Task: estimate the optB88-vdW//rev-vdW-DF2 result for the surface reaction MoO(NH3)Cl3(ads) → MoO(NH2)Cl3(ads) + H(ads) on the Mo/N-terminated (001) plane of β-Mo2N (remark: the same calculation in rev-vdW-DF2 missed its lab check).
Answer: energy barrier for the surface reaction from the adsorbed initial state 1.42 eV

Q: What does HSE06 (partly with r2SCAN force constants) + T-matrix and Boltzmann transport give for a boron-on-arsenic substitution (B_As) in cubic InAs (F-43m) (charge -2, defect conc. 1E20 cm-3, w/o free-carrier scattering) (remark: the same calculation in r2SCAN missed its lab check on dopants that give free carriers; the defect's scattering is probably a little low)?
A: The mean phonon scattering rate at 0.5 THz due solely to defect-induced IFC changes is 0.019 ns⁻¹, the mean phonon scattering rate at 1 THz due solely to defect-induced IFC changes is 0.59 ns⁻¹, the mean phonon scattering rate at 1.5 THz due solely to defect-induced IFC changes is 13 ns⁻¹ and the mean phonon scattering rate at 2 THz due solely to defect-induced IFC changes is 55 ns⁻¹.

Task: estimate the rev-vdW-DF2 result for an adsorbate layer of OH on NbSi2(10-12) with Si termination (1.53 nm² of surface per periodic cell) (remark: not checked against measurements; lies above a mixture of thinner and denser layers in rev-vdW-DF2).
Answer: average formation energy per adsorbate with respect to H2O and H2 gases, 5.9 adsorbates/nm² -1.10 eV

Task: estimate the a collision-limit estimate on PBE0-D3(BJ) result for the gas-phase reaction WCl5(NH2) → WCl5 + NH2 (remark: not checked against measurements; spin-orbit coupling is treated only roughly).
Answer: upper bound on log10(k∞/s⁻¹) at 200 °C -5.6, upper bound on log10(k∞/s⁻¹) at 300 °C -1.5 and upper bound on log10(k∞/s⁻¹) at 400 °C 1.5

Q: What does transition-state theory on rev-vdW-DF2//r2SCAN+rVV10 give for tetrakis(dimethylamido)molybdenum adsorbed on AlN(0001) with a mixed 3:1 NH2:NH3 termination, one group on every top Al atom (cell footprint 1.00 nm²) (remark: not checked against measurements; the polar slab has an unscreened field)?
A: The Arrhenius parameter Ea of molecular desorption at 250 °C is 0.47 eV, the common logarithm of k_des in s⁻¹ for the molecularly adsorbed species leaving intact at 150 °C is 11.8 and the common logarithm of k_des in s⁻¹ for the molecularly adsorbed species leaving intact at 250 °C is 12.9.

Task: estimate the PBE0-D3(BJ)//ωB97X-D3(BJ) result for Cl-atom loss on electron ionization of gaseous HfCl4(AsH3) (products: HfCl3(AsH3)⁺ + Cl + 2 e⁻) (remark: not checked against measurements).
Answer: thermochemical threshold at 0 K 11.18 eV

Task: estimate the HISS result for a complex of one oxygen vacancy and one added hydrogen atom near the boundary between an amorphous Al2O3 film and bixbyite-phase In2O3(001) (within non-crystalline Al2O3, 1.2 Å from interface no. 1) (remark: one site in one model; a lower structure may be missing; the passivant doesn't stay bonded at the defect; includes a wider rearrangement of the stack; its depth differs with its charge; not checked against measurements).
Answer: defect passivation energy for atom exchange with H2 molecules at a mid-gap Fermi level in bixbyite-type In2O3 (negative when exothermic) -2.26 eV

Q: What does r2SCAN meta-GGA give for Si3N4 (P63/m) (β-Si3N4-type structure, in biaxial tension in (11-20), equal strains in the plane, free along its normal)?
A: The M_biaxial (small-strain limit) is 510 GPa.